1. Sr2IrH5 (No. 107): GGA-PBEsol (remark: without LO-TO splitting) top zone-centre optical mode 1948 cm⁻¹
2. MoCr8 (I4/mmm): r2SCAN meta-GGA (remark: without LO-TO splitting) top zone-centre optical mode 373 cm⁻¹
3. InAl2P3 (No. 119): GGA-PBEsol (remark: without LO-TO splitting) top zone-centre optical mode 428 cm⁻¹
4. HfZrO4 (No. 59), +2.25% shear deformation between [010] and [100]: GGA-PBEsol (remark: without LO-TO splitting) top zone-centre optical mode 658 cm⁻¹
5. Mo2P3 (P-6m2), +2.25% biaxial strain in the (0001) plane: HISS (remark: without LO-TO splitting) top zone-centre optical mode 603 cm⁻¹
6. Y2WMo (No. 99): PET-OMat-S (machine-learned potential) (remark: without LO-TO splitting) top zone-centre optical mode 226 cm⁻¹
7. CdHg2Zn2Se5 (No. 119), +2% equibiaxial strain in (001): GGA-PBEsol (remark: without LO-TO splitting) top zone-centre optical mode 204 cm⁻¹
8. CsOsF6 (No. 166): GGA-PBEsol (remark: without LO-TO splitting) top zone-centre optical mode 664 cm⁻¹